CsRbInBr5 (space group Pmmm); B3LYP; highest Gamma-point phonon wavenumber of the calculated cell 183.2 cm^-1
Ti2CuAl3 (space group P63/mmc); SevenNet-0 (machine-learned potential); elastic stiffness coefficient c44 42.44 GPa; highest Gamma-point phonon wavenumber of the calculated cell 487.4 cm^-1; Poisson's ratio from the Hill-averaged bulk and shear moduli 0.321; polycrystalline P-wave velocity 6.581 km/s; v_t (polycrystal) 3.378 km/s; Debye characteristic temperature from elastic data 453.1 K